HSE06 on r²SCAN geometries gives an In atom (bonded to 4 O; to 5 O without the defect; 2.77 Å from the defect) at interstitial H (charge -1; as H on metal; nearest metals In at 1.8 Å, In at 2.2 Å, Ga at 2.6 Å, In at 2.8 Å and In at 3.4 Å) in In-Ga-Zn oxide (amorphous, 3:1:1 metal atomic ratio) (remark: such values missed their lab check, which had only other elements; a learned potential made the glass; usually not the lowest form at this charge; includes a lasting rearrangement of the glass) a C_Q(¹¹⁵In) of 168 MHz.

r2SCAN predicts that a Ga atom (bonded to 4 O; 3.82 Å from the defect) at an O vacancy holding one H (charge -1; as H on metal; the missing O was bonded to 4 In; nearest metals Ga at 1.6 Å, In at 2.2 Å, In at 2.3 Å, In at 2.6 Å and In at 3.7 Å) in a-InGaO (In:Ga = 3:1) (remark: not checked against measurements; a learned potential made the glass; it may ionize in a larger cell; metals trap two of the electrons, and in HSE06 such forms are almost never as stable as charge +1; without the cell's charged background, about 0.2 eV higher per unit of positive charge; with the core hole its sign may differ) has a Ga 1s binding energy shift without final-state effects, relative to the Ga average in the defect-free film of -0.14 eV and a ΔE_B(Ga 1s, initial state) with respect to the same site in the defect-free cell of 0.10 eV.

RPBE-D3//r²SCAN+rVV10 gives α-cristobalite SiO2(101) with 4.9 F per nm² and adsorbed HCOOH (coverage 0.61 per nm², intact) (remark: not checked against measurements) an adsorption energy (negative if bound) of -0.33 eV.

PBEsol predicts that Cd grain boundary diffusion along the Σ9 (221)[1-10] symmetric tilt boundary in fcc Cu (remark: the same calculation in r2SCAN missed its lab check) has an E_segr vs the solute in its ground-state site in bulk Cu (<0 = bound) of -0.40 eV.

r²SCAN+rVV10 gives the reaction Ta(NMe2)5 → C10H29N5Ta* + H* (by C-H scission; Ta(NMe2)5 = pentakis(dimethylamido)tantalum) at a full inhibitor layer of aniline (bound by aniline → C6H6N* + ½ H2; 1.9 per nm²) on bare Ru(0001) (1.57 nm² cell) (remark: not checked against measurements; a product has no bond to the surface, and might desorb) a ΔE_rxn (separated reactants → adsorbed products) of -0.51 eV.

transition-state theory on r²SCAN+rVV10 gives the reaction HfCl4 → HfCl3* + Cl* at a full inhibitor layer of benzenethiol (bound by PhSH + OH* → C6H5S* + H2O; 4.2 per nm²) on amorphous HfO2 surface with an OH density of 6.7 nm⁻² (1.19 nm² cell, gas at 10 Pa) (remark: not checked against measurements; one patch of a glass that a learned potential made; the product can fall back, so it assumes a further step that takes 1 s; with estimated vibrations) a base-10 logarithm of the per-site net rate in s⁻¹ at 150 °C, assuming no competing reactions of -16.2, a base-10 logarithm of the per-site net rate in s⁻¹ at 250 °C, assuming no competing reactions of -15.7 and a base-10 logarithm of the per-site net rate in s⁻¹ at 350 °C, assuming no competing reactions of -15.3.

r2SCAN predicts that a Zn atom (neighbours O at 1.90, 1.90 and 1.94 Å; nearest metal Zn at 2.97 Å; 2.58 Å from the defect) at an O vacancy (charge +2; the missing O was bonded to 2 Ga and 1 Zn; nearest metals Zn at 2.6 Å, Ga at 2.9 Å, Ga at 3.0 Å, Ga at 3.1 Å and Ga at 3.2 Å) in amorphous Ga-Zn oxide (Ga:Zn = 2:1) (remark: not checked against measurements; a learned potential made the glass; without the cell's charged background, about 0.2 eV higher per unit of positive charge; with the core hole its sign may differ) has a Zn 1s binding energy shift without final-state effects, relative to the Zn average in the defect-free film of 0.56 eV and a ΔE_B(Zn 1s, initial state) with respect to the same site in the defect-free cell of 0.79 eV.

r²SCAN ΔSCF on HSE06 geometries predicts that an O atom (bonded to 2 Si at 1.60 to 1.75 Å with an angle of 116°; 2.3 Å from the defect's centre; 1.0 Å into the amorphous SiO2 from the interface) at interstitial H (charge -1; 0.6 Å into the amorphous SiO2 from the interface) in a stack of SiO2/Si(111) interface (remark: atoms' shifts narrowly missed their lab check; one small model of the interface) has an O 1s core-level shift with respect to the mean binding energy in the interior of a-SiO2 without the defect of -2.42 eV.

r²SCAN + Landauer transport predicts that Σ3 (112)[1-10] symmetric tilt grain boundary of CsCl-structured RuAl with substitutional Cu on Al sites (1.15 solute atoms per nm²) (remark: this method missed its lab check on pure metals' clean boundaries; a lower, rearranged form isn't counted; may not be converged) has a ΔRA relative to the clean boundary of 0.070 fΩ m², a RA of 0.725 fΩ m², an average electron reflection coefficient of 49.7 % and a ballistic Landauer conductance per unit area of 0.6849 ×10¹⁵ S/m².

CCSD(T)//ωB97X-D3(BJ) gives the gas-phase ion-pair formation e⁻ + IrMeCl2 → IrMeCl⁺ + Cl⁻ + e⁻ (remark: not checked against measurements) an E_th (thermochemical, 0 K) of 8.76 eV.

PBE0-D3(BJ)//ωB97X-D3(BJ) predicts that the gas-phase dissociative electron attachment e⁻ + GaMe2Br → GaMe2⁻ + Br (remark: not checked against measurements) has an E_th (thermochemical, 0 K) of 3.22 eV.

r²SCAN+rVV10//rev-vdW-DF2 gives the reaction IrH(PF3)4(g) + SiHCl3(g) + 1/2 H2(g) → IrSi(s) + 4 PF3(g) + 3 HCl(g) (remark: this method missed its lab check, putting depositions too far uphill) a ZPE-uncorrected reaction energy (electronic energies only) of 3.96 eV, a free energy change of the reaction at 200 °C, 1 bar of each gas of 0.39 eV, a free energy change of the reaction at 300 °C, 1 bar of each gas of -0.29 eV and a free energy change of the reaction at 400 °C, 1 bar of each gas of -0.95 eV.

B2GP-PLYP-D3(BJ)//ωB97X-D3(BJ) gives gaseous GaMeEt (name: ethyl(methyl)gallium) (remark: not checked against measurements) a first vertical ionization energy of 6.85 eV, an AIE of 5.80 eV, a vertical electron affinity EA_v of 0.58 eV, an adiabatic electron affinity (AEA) of 0.96 eV and a vertical electron detachment energy of the anion of 1.23 eV.

r2SCAN gives a Ni substitutional on N in cubic WN (tungsten mononitride) (Pm-3m) (remark: not checked against measurements) a defect formation energy of dissolved Ni, chemical potentials set by bulk Ni and N2 of 2.96 eV.

PBE0-D3(BJ)//ωB97X-D3(BJ) predicts that gaseous SiMe(OMe) (name: methoxo(methyl)silicon) (remark: not checked against measurements) has a first vertical ionization energy of 8.22 eV and an AIE of 7.77 eV.

r²SCAN+rVV10 gives cubic rocksalt (B1) AlN with zinc and molybdenum substituting 6.25% and 2.08% of the cations, respectively (stress-free, one quasi-random Al44Zn3MoN48 cell) an average AIM (Bader) charge of Al of 2.54 e, an average AIM (Bader) charge of Zn of 1.22 e, an average AIM (Bader) charge of Mo of 2.39 e and an average AIM (Bader) charge of N of -2.46 e.

RPBE//rev-vdW-DF2 predicts that the elementary step Al(C2H5)3Br* + TiBr3* → Al(C2H5)2Br* + Ti(C2H5)Br3* on Al-terminated Al3Ti(110) (remark: the program warned about an electronic state; the barrier may be too low, as DFT didn't follow the whole path; a reactant or product has no intact minimum) has an E_TS − E_IS, with the reactants adsorbed separately as the initial state of 0.73 eV.

scalar-relativistic LDA predicts that the isolated neutral Li–C diatomic system (lowest electronic state found, relative to the separate atoms) (remark: not checked against measurements) has an interatomic potential at 1.2 Å of 1.716 eV, an interatomic potential at 1.3 Å of -0.192 eV, an interatomic potential at 1.4 Å of -1.465 eV and an interatomic potential at 1.5 Å of -2.283 eV.

HSE06 predicts that oxygen vacancy near the a-Al2O3/a-In3GaZn2O8 interface (4.2 Å into the amorphous Al2O3 from interface 1, at a site bonded to 3 Al) (remark: one site in one model; one charge is only metastable; not converged with the cell's size; a lower structure may be missing; this method missed its lab check; includes rebonding) has a vertical defect level above the valence band edge of amorphous In3GaZn2O8, charge state +1 to +2 of 1.78 eV, an E_relax after vertical transition (+1 → +2) of 2.21 eV and a configuration coordinate displacement ΔQ for the +2/+1 transition of 12.8 amu^½ Å.

HSE06 predicts that interstitial F in anatase TiO2 (I41/amd) (remark: a lower state may be missing; the carriers may be the host's own; a charge may not be stable; the host's gap is unsure; the guest may have taken a host atom's site; this method missed its lab check) has a (+2/+3) level relative to the valence band maximum of 0.49 eV and a (+2/+3) level's depth below the conduction band minimum of 3.19 eV.

r2SCAN predicts that monoclinic β-Ga2O3 (C2/m) with 2.5% of the Ga atoms replaced by Hf (9.5×10²⁰ cm⁻³) (periodic array of neutral dopants, site beside 6 O, at the undoped r2SCAN lattice, no spin-orbit coupling) (remark: the same calculation in HSE06 missed its lab check) has a theoretical bandgap shift upon doping, measured between the host-like band edges of 0.068 eV.

r2SCAN predicts that an O atom (bonded to 2 Ga and 1 Zn at 1.85 to 2.01 Å) in a-GaZnO (Ga:Zn = 5:1) (defect-free, quenched sample 2) (remark: such values missed their lab check; a learned potential made the glass) has an oxygen-17 quadrupolar coupling C_Q of 5.43 MHz and a quadrupolar asymmetry parameter η_Q of 0.81.

PBE0-D3(BJ)//ωB97X-D3(BJ) predicts that WCl2Br⁺ formation from gas-phase WCl2Br2 (e⁻ + WCl2Br2 → WCl2Br⁺ + Br + 2e⁻) (remark: not checked against measurements; a ground state's spin is unsure) has an E_th (thermochemical, 0 K) of 11.40 eV.

r²SCAN+rVV10 predicts that rocksalt MgO with 2 Mg replaced by Be in a supercell of 16 formula units (one quasi-random cell, (001) film at 0% biaxial strain, space group Cm) (remark: not checked against measurements) has a theoretical bandgap energy of 5.50 eV.